SrLa2Se4 [I-42d] by r2SCAN+rVV10 shifted to the HSE06 gap => calculated energy difference ΔE (absorption onset minus band gap) 0.21 eV, photon energy hν at the 10 per micron onset of direct absorption 3.15 eV, α_direct at λ = 589 nm 0.00 per μm, ideal solar cell efficiency η (thickness L = 0.5 μm, direct absorption) 6.6 %
natisite-type Na2TiGeO5 by r²SCAN => shear elastic modulus 48.5 GPa, E-modulus 124 GPa, Poisson ratio 0.28, density 3.61 g/cm³, modulus of hydrostatic compression 90.6 GPa, universal anisotropy factor AU 0.24; vs experimental value: density 3.56 g/cm³ (single crystal, X-ray density, X-ray diffraction)